Within r2SCAN with HSE06 band edges, a HfMo2/4H-SiC (0001) Schottky junction (remark: this method failed its lab check) is found to have an electron barrier height of 0.99 eV and a hole barrier height of 2.15 eV.

an Ir2Si/Si (001) Schottky junction, with C segregated at the interface was studied in r2SCAN with HSE06 band edges (remark: this method failed its lab check), where its electron barrier height equals 0.71 eV and its hole barrier height equals 0.41 eV.

Within r2SCAN+rVV10 with HSE06 band edges, Fd-3m LaRu2(110) on Fm-3m HgF2(110) (remark: this method failed a lab check: a barrier's change between two metals on one substrate) is found to have an electron barrier height of -0.30 eV and a hole barrier height of 2.79 eV.

Ni(001) on Sr-ended SrHfO3(010) (orthorhombic perovskite structure) was studied in r2SCAN+rVV10 with HSE06 band edges, where its electron barrier height equals 2.54 eV.

a Ta2B/InAlAs2 (001) Schottky junction was studied in r2SCAN with HSE06 band edges (remark: this method failed its lab check), where its electron barrier height equals 0.52 eV and its hole barrier height equals 0.84 eV.

Within r2SCAN with HSE06 band edges, a V3Ir/diamond (001) Schottky junction (remark: this method failed its lab check) is found to have an electron barrier height of 3.83 eV and a hole barrier height of 1.47 eV.

a CuZn/Si (110) Schottky junction was studied in r2SCAN with HSE06 band edges (remark: this method failed its lab check), where its electron barrier height equals 0.69 eV and its hole barrier height equals 0.43 eV.

Within r2SCAN+rVV10 with HSE06 band edges, the FeB-type ZrGe (001)/tetragonal BaTe2 (101) contact (remark: this method failed a lab check: a barrier's change between two metals on one substrate) is found to have an electron barrier height of 1.27 eV and a hole barrier height of -0.19 eV.

Within r2SCAN+rVV10 with HSE06 band edges, the tetragonal W5Si3 (110)/monoclinic PrCuS2 (001) contact (remark: this method failed a lab check: a barrier's change between two metals on one substrate; 4f levels left out) is found to have an electron barrier height of 0.68 eV and a hole barrier height of 1.38 eV.

Within r2SCAN with HSE06 band edges, a MoIr/InGaAs2 (001) Schottky junction (remark: this method failed its lab check) is found to have an electron barrier height of -0.03 eV and a hole barrier height of 0.55 eV.

Within r2SCAN with hybrid band edges, the monolayer WSe2–MgN0.18O0.73 interface (remark: a learned potential made the glass; this method failed its lab check) is found to have a conduction band lineup (insulator measured from the semiconductor) of 1.751 eV and a valence band lineup (semiconductor measured from the insulator) of 0.305 eV.

Within r2SCAN+rVV10 with HSE06 band edges, monolayer InSe on an Ag (110) electrode (remark: this method failed a lab check: a barrier's change between two contacts, against spectra) is found to have an electron barrier height of 0.104 eV and a hole barrier height of 2.308 eV.

Within r2SCAN with HSE06 band edges, a Mg/CdSe (10-10) Schottky junction (remark: this method failed a lab check: a barrier's change between two contacts on one III–V crystal; this method failed a lab check: a barrier's change between two nitrides or other such compounds on Si or Ge) is found to have an electron barrier height of -0.36 eV and a hole barrier height of 1.77 eV.

Pnma SrRuO3(100) on P-43m Cu3TaS4(110) was studied in r2SCAN+rVV10 with HSE06 band edges (remark: this method failed a lab check: a barrier's change between two metals on one substrate), where its electron barrier height equals 1.86 eV and its hole barrier height equals 0.98 eV.

Within r2SCAN+rVV10 with HSE06 band edges, Fd-3m Pd13Te3(111) on Pnma GeSe(100) (remark: this method failed a lab check: a barrier's change between two metals on one substrate) is found to have an electron barrier height of 0.82 eV and a hole barrier height of 0.52 eV.

Within r2SCAN with HSE06 band edges, a La/CdTe (110) Schottky junction (remark: this method failed a lab check: a barrier's change between two contacts on one III–V crystal; this method failed a lab check: a barrier's change between two nitrides or other such compounds on Si or Ge) is found to have an electron barrier height of -0.14 eV and a hole barrier height of 1.38 eV.

I41/amd Mo2N(101) on I-42d CuInTe2(110) was studied in r2SCAN+rVV10 with HSE06 band edges (remark: this method failed a lab check: a barrier's change between two metals on one substrate), where its electron barrier height equals 0.62 eV and its hole barrier height equals 0.21 eV.

the tetragonal NbP (101)/cubic BeS (110) contact was studied in r2SCAN+rVV10 with HSE06 band edges (remark: this method failed a lab check: a barrier's change between two metals on one substrate), where its electron barrier height equals 1.19 eV and its hole barrier height equals 2.89 eV.

Within r2SCAN+rVV10 with HSE06 band edges, Ir (001) deposited on Ta2O5 (111) is found to have an electron barrier height of 1.53 eV.

Cmcm BaPd(010) on P4mm BaTiO3(100) was studied in r2SCAN+rVV10 with HSE06 band edges (remark: this method failed a lab check: a barrier's change between two metals on one substrate), where its electron barrier height equals 0.07 eV and its hole barrier height equals 3.21 eV.

a Pb/Ga2AsSb (001) Schottky junction was studied in r2SCAN with HSE06 band edges (remark: this method failed a lab check: a barrier's change between two contacts on one III–V crystal; this method failed a lab check: a barrier's change between two nitrides or other such compounds on Si or Ge), where its electron barrier height equals 0.29 eV and its hole barrier height equals 0.12 eV.

monolayer GaTe on a Pt (100) electrode was studied in r2SCAN+rVV10 with HSE06 band edges (remark: this method failed a lab check: a barrier's change between two contacts, against spectra), where its electron barrier height equals 0.95 eV and its hole barrier height equals 1.173 eV.

a Hf2Ga3/c-BN (110) Schottky junction was studied in r2SCAN with HSE06 band edges (remark: this method failed its lab check), where its electron barrier height equals 3.08 eV and its hole barrier height equals 2.70 eV.

Within r2SCAN+rVV10 with HSE06 band edges, the trigonal Co2AlSi2 (0001)/tetragonal CdSiAs2 (110) contact (remark: this method failed a lab check: a barrier's change between two metals on one substrate) is found to have an electron barrier height of 0.58 eV and a hole barrier height of 0.87 eV.